| Compound | Space group | Case | Functional | Remark | Result |
|---|---|---|---|---|---|
| single Tl atom inserted into an amorphous SiCN:H network with 39 at.% H | - | charge +1, mean over cells | DFT (r2SCAN) | the glass is a bond-switching model | Bader charge of Tl (at the start of migration) 0.71 e; net spin moment (at the start of migration) 0 μB; distance from Tl to its nearest atom (at the start of migration) 2.65 Å; strain energy of the glass (at the start of migration) 0.37 eV |
| Tl atom dissolved interstitially in amorphous Si3N4 | - | charge +1, mean over cells' lowest sites | DFT (r2SCAN) | a learned potential made the glass; the guest binds to a flaw of the glass in some cells | Bader charge of Tl 0.64 e; net spin moment 0 μB |
| GaAs | F-43m | Tl_Ga at the (111) intrinsic stacking fault, charge 0 | r²SCAN (VASP) | - | Bader charge of Tl (on the site nearest the fault plane) 0.4 e; shortest Tl-As distance (on the site nearest the fault plane) 2.643 Å; displacement of Tl off its site (on the site nearest the fault plane) 0.01 Å; Bader charge of Tl (far from the fault) 0.4 e; shortest Tl-As distance (far from the fault) 2.635 Å; displacement of Tl off its site (far from the fault) 0.00 Å |